With kinetic Monte Carlo on r2SCAN (our DFT code), we obtain for oxygen adsorbed on W(110) after dosing 1000 L O$_2$ at 250 K an O$_{ads}$ coverage of 1 ML. With kinetic Monte Carlo on BEEF-vdW (Quantum ESPRESSO), we obtain for oxygen adsorbed on Al(111) after dosing 10 L O$_2$ at 450 K an O$_{ads}$ coverage of 0.84 ML.